First-principles data

Q: What does HSE06 give for the (100) surface of HfZrO4 (I41md) (ending in O over HfZrO2, from the bulk band edges)?
A: The ionization potential (IP) is 8.4 eV.

Task: estimate the HSE06 result for the (103) surface of Cu2MgSnTe4 (I-4) (ending in Sn over Te, from the bulk band edges).
Answer: ionization potential (IP) 5.3 eV

Q: What does r²SCAN give for Sn2HfBa3O9 (10-10) (P-3m1, No. 164) (top layer half a layer of O, then BaSnO, 2 O and BaHfO, from the bulk band edges)?
A: The ionization potential (IP) is 6.4 eV.

Q: What does HSE06 give for the (001) surface of CaFeO2 (P-421m) (ending in Ca over 2 O, from the bulk band edges)?
A: The ionization potential (IP) is 2.6 eV.

Q: What does r²SCAN give for AuAgBa4O6 (110) (Cmcm, No. 63) (top layer Ag, then O and 2 Ba, from the bulk band edges)?
A: The ionization potential (IP) is 3.5 eV.

Q: What does HSE06 give for the (02-27) surface of Ba3In4O9 (R32) (ending in Ba2In2O4 (out of Ba3In4O7) over O, from the bulk band edges)?
A: The ionization potential (IP) is 5.5 eV.

Task: estimate the r²SCAN+rVV10 result for Sr3AsN (121) (Pnma, No. 62) (top layer 4 Sr, then Sr, from the bulk band edges) (remark: The ionisation energy lies outside the usual range, so it may be wrong).
Answer: ionization potential (IP) 1.8 eV

Q: What does HSE06 give for the (0001) surface of TlSbTe2 (R-3m) (ending in half a plane of Tl over Te, from the bulk band edges)?
A: The ionization potential (IP) is 3.7 eV.

Task: estimate the HSE06 result for Sn2Ag3Ge3P6 (211) (I-43m, No. 217) (top layer Ag, then Ge2P2, from the bulk band edges).
Answer: ionization potential (IP) 4.4 eV

Q: What does r²SCAN give for YPS (001) (Pnma, No. 62) (top layer S, then S and Y, from the bulk band edges)?
A: The ionization potential (IP) is 5.6 eV.

Q: What does r²SCAN+U give for NiZnSrF6 (10-11) (P-31c, No. 163) (top layer F, then F and Zn, from the bulk band edges)?
A: The ionization potential (IP) is 7.6 eV.

Task: estimate the HSE06 result for the (010) surface of Ca5Al6O14 (Cmc21) (ending in 2 O (out of CaO2) over half a plane of Al2O2, Ca (out of CaO2) and 2 O, from the bulk band edges).
Answer: ionization potential (IP) 7.4 eV